{"formula": "RuCpEt(CO)2 adsorbed on bare θ-TaN(0001), ending in Ta", "case": "non-dissociative adsorption, θ = 1.12 nm⁻²", "xc": "rev-vdW-DF2", "remark": "the surface is metastable, as it has a lower form; at best metastable, as a reacted form is lower in r2SCAN+rVV10", "shortest bond from adsorbate C to surface Ta [Å]": 2.08}